amorphous In-Ga-Zn oxide (In:Ga:Zn = 1:2:1), O atom (bonded to 2 In and 1 Ga; 3.72 Å from the defect) at interstitial H (charge -1; as a hydroxyl; nearest metals Ga at 2.2 Å, Zn at 2.4 Å, Zn at 2.5 Å, Ga at 2.5 Å and Zn at 2.6 Å) / LAK on r2SCAN geometries (remark: such values missed their lab check; a learned potential made the glass; metals trap two of the electrons, and in HSE06 such forms are almost never as stable as charge +1; includes a lasting rearrangement of the glass) / C_Q(¹⁷O) 4.60 MHz